Q: What does r²SCAN give for C on Ga's site with added H near the interface of Si3N4 on the polar faces of GaN (3.7 Å into the GaN from interface 1, the Ga face, (0001), of GaN against Si3N4) (remark: one site in one model; not checked against measurements)?
A: The energy released on binding a free H atom, with the defect in charge state 0 both before and after is 3.76 eV and the binding energy relative to an isolated H atom with the Fermi level at the conduction band minimum of GaN (positive = bound) is 3.76 eV.

Task: estimate the DD-PBE0 on HSE06 geometries result for a substitutional Ca impurity at the Al site neighboring a H interstitial defect in α-alumina (space group R-3c) (charge +1, spin 1/2, about C1 symmetry, nucleus: H with 1 O at 0.99 Å and 1 Ca at 2.15 Å, part of the defect, 6.02 Å from the atom with the most spin).
Answer: isotropic ¹H HFCC a_iso 0.07 MHz, T(¹H) (A∥ = A_iso + 2T) 0.71 MHz and atomic spin population (Voronoi partitioning) 0.000 electrons